First-principles data

Within r2SCAN ΔSCF on r2SCAN+rVV10 geometries, an F atom (bonded to C) of intact adsorbed CF2 on amorphous HfO₂ with 6.7 OH groups/nm² (coverage 0.84 per nm²) (remark: its lab check passed, but had no case like this; one small patch, and a learned potential made the glass; partly dissociated, with a bond stretched by over 18%; at best metastable, as a reacted form is lower; a bond of the surface opens) is found to have a F 1s binding energy (referenced to the vacuum level of the adsorbate-free surface, calibrated to one measured line) of 690.69 eV.